Computed values

PBEsol on HSE06 geometries predicts that substitutional calcium on the aluminum site adjacent to substitutional gallium on the aluminum site in alpha-aluminum(III) oxide (charge 0, spin 1/2, about C1 symmetry, nucleus: Ca with 6 O at 2.08 to 2.32 Å, part of the defect, 4.13 Å from the atom with the most spin) (remark: the isotropic part lacks core polarization) has an a_iso for calcium-43 of -3.54 MHz and an anisotropic ⁴³Ca hyperfine constant b (A∥ = a + 2b) of -3.77 MHz.